Calculated properties

r2SCAN predicts that Nb3Mo2Rh (space group Cmmm, #65) has a reflectance (450 nm) of 59 %, a reflectance (550 nm) of 66 %, a reflectance (633 nm) of 70 % and a reflectance (650 nm) of 71 %.
r2SCAN predicts that LaTaIr (space group P4/nmm, #129) has a reflectance (450 nm) of 44 %, a reflectance (550 nm) of 48 %, a reflectance (633 nm) of 47 % and a reflectance (650 nm) of 47 %.
r2SCAN gives HfCr3Ge2 (space group P63/mmc, #194) a reflectance (450 nm) of 50 %, a reflectance (550 nm) of 54 %, a reflectance (633 nm) of 54 % and a reflectance (650 nm) of 54 %.
r2SCAN gives VW2 (space group Fmmm) a reflectance (450 nm) of 53 %, a reflectance (550 nm) of 55 %, a reflectance (633 nm) of 59 % and a reflectance (650 nm) of 59 %.